| Formula | Symmetry | Case | Functional | Remark | Result | measured |
|---|---|---|---|---|---|---|
| 3R-tungsten disulfide | R3m | 2D form, 4 ML | PBE+D3(BJ) | - | cleavage energy 0.58 J/m² | - |
| delta′-NbN | P63/mmc | - | PBE | - | lattice constant a 2.982 Å; lattice constant c 5.567 Å; density 8.282 g/cm³; mean distance to the nearest neighbour 2.214 Å; shortest distance between two atoms 2.214 Å | a = 2.968, c = 5.549 Å (δ', anti-NiAs type, 298 K); NbN (NaCl type, Fm-3m): density = 8.371 g/cm³ (298 K, theoretical, from lattice constants) |
| iron (Fe) | Fm-3m | (0 0 1) face, d_slab = 18.7 Å | PET-MAD-S 1.6 (machine-learned potential) | - | surface energy 3.62 J/m² | Fe (phase not stated): mean surface energy = 1.95 J/m² (solid-vapor surface) |
| Al5P3As2 | I-4m2 | Si substituting for Al (SiAl) (next to 4 As), 1 of 25 replaced | r2SCAN+D3(BJ) | - | substitution energy 2.00 eV | - |
| GeSb2Se4 | R3m | 2D form, 1L nanosheet | rev-vdW-DF2 | doubtful | ionization potential 5.05 eV | - |
| Sn2GeSeTe2 | P3m1 | - | revTPSS | - | calculated smallest direct gap 0.219 eV | - |
| yttrium niobate (YNbO4) | P21 | (0 0 1) face, d_slab = 15.8 Å | PBE0@PBE | - | ionization potential 5.12 eV | - |
| 6R-CaSi2 | R-3m | As substituting for Si (site 1 of 2), 1 in 16 | PBE | doubtful: it includes the strain energy of another functional's geometry | substitution energy 0.23 eV | - |
| Ge3SSeTe | Cm | (0 1 0) face, d_slab = 6.0 Å | LDA | - | ionization potential 5.26 eV | - |
| CaZrAl2Pb2 intermetallic | I4mm | - | PET-MAD-S 1.6 (machine-learned potential) | - | energy of formation -0.27 eV per atom | - |
| magnesium tantalum niobium oxide MgTaNbO6 | P42nm | (1 0 0) face, d_slab = 7.2 Å | PBE | - | calculated smallest direct gap 2.819 eV | - |
| strontium molybdenum ruthenium oxide Sr2MoRuO6 | I4/m | - | PBE | - | volume 12.5 Å³ per atom | - |
| titanium tantalum niobium nitride TiTa3Nb2N6 | Pm | neutral Nb vacancy (VNb) (site 1 of 2), 24-atom supercell, referenced to the pure elements | PET-OMAD-S (machine-learned potential) | - | defect formation energy 2.14 eV | - |
| Bi2Te2S | - | neutral Te vacancy in a sheet, 35-atom cell | HSEsol | - | ionization potential 5.60 eV | - |
| AlGaPSb | Pm | - | PBE | - | lattice constant a 7.173 Å; lattice constant b 4.147 Å; lattice constant c 7.206 Å; density 4.094 g/cm³; mean distance to the nearest neighbour 2.466 Å; β of the conventional cell 109.3 ° | - |
| Ti2Hf2CN | Cmmm | (0 1 0) face, d_slab = 15.3 Å | rev-vdW-DF2 | - | density of states within about 0.2 eV of the Fermi level 0.704 states/eV per atom | - |
| chalcopyrite CuInSe2 | I-42d | - | PBEsol | - | lattice constant a 5.767 Å; lattice constant c 11.61 Å; density 5.785 g/cm³; mean distance to the nearest neighbour 2.452 Å; shortest distance between two atoms 2.396 Å | a = 5.789, c = 11.612 Å (chalcopyrite, 298 K), density = 5.77 g/cm³ (chalcopyrite) |
| AlTaO4 | C2/m | (001) surface, 12.3 Å film | r2SCAN+D3(BJ)-ATM | - | calculated smallest direct gap 4.512 eV | - |
| vanadium platinum silicide VPt2Si3 | Pmc21 | neutral Pt vacancy (Vac_Pt) (next to 2 Pt, 5 Si and 3 V), simulation box of 24 atoms | r²SCAN | - | density of states within about 0.4 eV of the Fermi level 0.350 states/eV per atom | - |
| Heusler TiAlRu2 | Fm-3m | (110) surface, 4.3 Å film | PBEsol | - | calculated band gap 0.00 eV | - |
| calcium cobalt arsenide CaCo2As2 | I4/mmm | (1 0 1) face, d_slab = 3.7 Å | LDA | - | work function 4.74 eV | - |
| 6H-silicon carbide | - | As substituting for C (AsC) (site 2 of 3), 4.17% As doping | PBEsol | - | calculated widest gap near the Fermi level 0.287 eV; calculated gap between filled and empty levels 0.000 eV | undoped SiC (6H, P63mc): band gap = 3.03 eV |
| Ni3Sn-type CdMg3 | - | (0001) face, d_slab = 5.1 Å | PBE | - | work function 3.87 eV | - |
| rutile osmium dioxide | - | (0 0 1) face, d_slab = 9.6 Å | LDA | doubtful: it includes the strain energy of another functional's geometry | surface energy 2.49 J/m² | - |